DFT results

formula, symmetry, functional, result
Hf2ZrSb, "Cmcm, #63", DFT-r2SCAN, mean Bader charge (Hf) 0.32 e; mean Bader charge (Zr) 1.22 e; mean Bader charge (Sb) -1.86 e
La2MgAlN, P4/mmm, DFT-r2SCAN, "electrons per atom (filled shells, La 5d) 2.0; band centre from the Fermi level (filled shells, La 5d) -2.04 eV; electrons per atom (filled shells, La 4f) 0.2; band centre from the Fermi level (filled shells, La 4f) -1.74 eV; electrons per atom (filled shells, Al 3p) 2.4; band centre from the Fermi level (filled shells, Al 3p) -1.07 eV"
Ba2VCl6, "P21/c, #14", r²SCAN+U+rVV10, Neel temperature 1.0 K; mean field temperature 1.4 K; Curie Weiss temperature -1.2 K; magnon bandwidth 0.36 meV; fastest magnon speed 0.19 km/s; slowest magnon speed 0.06 km/s
Y3Au2In, P4/mmm, DFT-r2SCAN, states at the Fermi level per eV per atom of its element (Y 4d) 0.82; states at the Fermi level per eV per atom of its element (Au 5d) 0.085; states at the Fermi level per eV per atom of its element (In 5s) 0.041; states at the Fermi level per eV per atom of its element (In 5p) 0.30
LiMgAuSn, F-43m, DFT-r2SCAN, unscreened plasma energy of free electrons 3.89 eV; lowest plasmon 12.98 eV; sunlight absorbed by an opaque piece 45 %; daylight through a 10 nm film 15 %; mean interband ε2 from 800 to 2500 nm 20
Zr3NiIrCuAl3, "P-6, #174", DFT-r2SCAN, absorption of a small sphere in water (400 to 700 nm) 14 μm²/μm³; absorption of a small sphere in water (700 to 1350 nm) 3.4 μm²/μm³
Mn3RhP2, Pmc21, DFT-r2SCAN, mean Bader basin volume (Mn) 10.8 Å³; mean Bader basin volume (Rh) 15.8 Å³; mean Bader basin volume (P) 16.1 Å³
Zr3PdAu2Al3, "P-62m, #189", DFT-r2SCAN, plasma frequency 2.60 eV; rms Fermi velocity 3.93 ×10⁵ m/s; resistivity times mean free path 29.5 ×10⁻¹⁶ Ω m²; lowest plasma frequency 2.14 eV; highest plasma frequency 3.34 eV; resistivity times mean free path along best axis 19.1 ×10⁻¹⁶ Ω m²